Simulation summary

reaction in which H2O2 in water oxidizes the gallium–phosphorus bond of the GaP model cluster GaCl2(H2O)-PH2, 3 further explicit waters, etchant at 1 mol/L, multistep oxidation / ωB97M-V/SMD//B3LYP-D4 (remark: this method missed its lab check; includes the metal's uptake of water; the metal may hold too few waters) / free energy of the pre-reaction complex with respect to the isolated reactants at 25 °C 9.1 kJ/mol / Gibbs energy of the first intermediate relative to the separated reactants (with the bond whole and no new group other than water on the metal after the oxidant has split, 25 °C) -322.8 kJ/mol / Gibbs energy of the second intermediate relative to the separated reactants (with the bond whole and no new group other than water on the metal after the oxidant has split, 25 °C) -312.1 kJ/mol / TS3 free energy referenced to the free reactants (Ga-O bond making, 25 °C) -300.9 kJ/mol / Gibbs energy of the third intermediate relative to the separated reactants (with the bond whole and a new group other than water on the metal after the oxidant has split, 25 °C) -308.7 kJ/mol / free energy of the Ga–P bond-breaking transition state TS4 relative to the isolated reactants at 25 °C -304.9 kJ/mol
vacancy of Pb paired with a vacancy of O at the 180° domain wall on (100) in tetragonal PbTiO3, with a and b clamped to SrTiO3, charge 0, defect at (0, 0, 0) and (-0.5, 0, -0.5) of the non-polar parent's cell, one defect per 65 Å² of wall, wall moving held flat / r²SCAN+rVV10 (remark: not checked against measurements) / ΔE‡ of the domain-wall step through the defect, easier direction 0.265 eV / Ea for the wall step through the defect, harder direction 0.613 eV / Ea for domain-wall motion past the defect (overall, easy direction) 0.582 eV / overall activation energy for the domain wall to cross the defect, harder direction 1.008 eV / ΔE‡ for motion of the undefected domain wall, same area of wall 0.317 eV
CrB-type HfAl (Cmcm) / RPBE + Boltzmann transport (remark: the same calculation in r2SCAN missed its lab check) / a-axis electron mean free path at 295 K, ρλ/ρph 4.27 nm / phonon-limited electron mean free path at 295 K along the b axis, calculated as ρλ divided by the phonon-limited resistivity 4.52 nm / λc at 295 K, electron mean free path from (ρλ)_c/ρph,c 5.06 nm / a-axis electron mean free path at 295 K (current-weighted average) 4.94 nm / electron mean free path along [010], weighted by contribution to the current, at 295 K 4.61 nm / current-weighted average electronic mean free path in the c direction at 295 K 5.41 nm
dissociation of adsorbed HCOOH into adsorbed HCOO and H on Br-precovered Mo(110) (5.3 Br atoms per nm²), 1.12 nm² cell / rev-vdW-DF2 (remark: the layer rearranges into a higher form than its reference, and a lower one may exist) / breaking O-H bond distance at the TS 1.29 Å / magnitude of the imaginary vibrational wavenumber at the saddle point, slab kept rigid 1164 1/cm / net Bader charge of the adsorbate at the transition state -0.47 e / E_ZPE(TS) − E_ZPE(IS) -0.16 eV
hexagonal wurtzite Zn0.67Mg0.33O with 2.08% anion-site Se doping, stress-free, one quasi-random Zn32Mg16O47Se cell / r²SCAN+rVV10 / effective coordination of Se atoms 4.0 / mean interatomic distance from Se to its bonded neighbors 2.343 Å
half-OH, half-H terminated Si(100)-(2×1) surface (one of each per dimer, every OH on the same side of the row) with F in place of 1.7 OH per nm², 1.18 nm² cell / HSE06//r²SCAN+rVV10 (remark: r2SCAN+rVV10 missed its lab check on level shifts) / change in vacuum level on surface modification, aligned to the potential in the slab interior 0.49 eV
an O vacancy in amorphous InGaZnO4 of low density (5.24 g/cm³), 168-atom sample no. 2 / r²SCAN + transition-state theory (remark: a learned potential made the glass; not checked against measurements) / log10(D [cm²/s]) (q = +2, T = 100 °C) -20.8 / log10(D [cm²/s]) (q = +2, T = 200 °C) -16.9 / log10(D [cm²/s]) (q = +2, T = 300 °C) -14.3 / log10(D [cm²/s]) (q = +2, T = 400 °C) -12.5
alpha-quartz silica (P3221), B-for-Si substitution adjacent to a Sn-for-Si substitution, charge -1, atom: O with 1 B at 1.48 Å and 1 Sn at 1.89 Å, 1.5 Å from the defect / HSE06 ΔSCF on r²SCAN geometries (remark: such values missed their lab check) / O 1s core-electron binding energy shift (ΔCEBE) relative to the pristine lattice -2.43 eV
w-Al0.67Sc0.33N:Y with Y at 8.33% of cation sites, (0001) film at +1% biaxial strain, one quasi-random Al28Sc16Y4N48 cell / DFT-PBEsol (remark: the same calculation in r2SCAN+rVV10 missed its lab check) / ε∞,⊥ 5.71 / optical dielectric constant along the c-axis 6.01
3L-MoSe2 in the AbA-BcB-AbA configuration, sites lettered from the bottom, anions in capitals / optB86b-vdW (remark: not checked against measurements) / a (constrained to the monolayer lattice constant aML) 3.291 Å / areal binding energy per interlayer interface 24.95 meV/Å² / Δφ (electrostatic potential in vacuum, above minus below) 0.0 mV / P_2D (out of plane, positive upward) 0.000 pC/m
neutral Mo atom interacting with a neutral Pb atom in vacuum, lowest electronic state found, relative to the separate atoms / scalar-relativistic r²SCAN (remark: not checked against measurements) / interatomic potential energy U(r) at r = 0.4 Å 7852.0 eV / interatomic potential energy U(r) at r = 0.45 Å 5486.4 eV / interatomic potential energy U(r) at r = 0.5 Å 3935.8 eV / interatomic potential energy U(r) at r = 0.6 Å 2177.6 eV / interatomic potential energy U(r) at r = 0.7 Å 1272.1 eV / interatomic potential energy U(r) at r = 0.8 Å 757.0 eV
gas-phase DEA reaction WH2Cl + e⁻ → WH2⁻ + Cl / CCSD(T)//ωB97X-D3(BJ) (remark: not checked against measurements) / thermochemical threshold at 0 K 3.61 eV
Si substituting for Hf at the 180° domain wall on (110) in ferroelectric orthorhombic (Pca2_1) Hf0.5Zr0.5O2, with the tetragonal pattern reversed and the polar layers in register, cations ordered in planes that alternate along c, charge 0, defect at (0, 0, 0) of the non-polar parent's cell, one defect per 74 Å² of wall / HSE06 on r²SCAN+rVV10 geometries (remark: not checked against measurements; the wall is held partway through a step, so it depends on the defects' spacing) / binding energy of the defect to the domain wall, positive for attraction 0.432 eV
the gas-phase dissociative ionization e⁻ + GaO → Ga⁺ + O + 2 e⁻ / PBE0-D3(BJ)//ωB97X-D3(BJ) (remark: not checked against measurements) / thermochemical threshold at 0 K 10.07 eV
gas-phase ion-pair formation e⁻ + Sb(OEt)3 → Sb(OEt)2⁻ + OEt⁺ (rearranged) + e⁻ / r²SCAN-D4//ωB97X-D3(BJ) (remark: not checked against measurements) / thermochemical threshold at 0 K 8.33 eV
wurtzite AlN:In with 16.7% cation substitution and In columns running along the c axis, stress-free, Al40In8N48 cell, single domain / r²SCAN+rVV10 (remark: not checked against measurements) / piezoelectric tensor component e33 1.44 C/m² / piezoelectric tensor component e31 -0.60 C/m² / piezoelectric tensor component e15 -0.35 C/m² / effective e31 of a clamped film -1.03 C/m²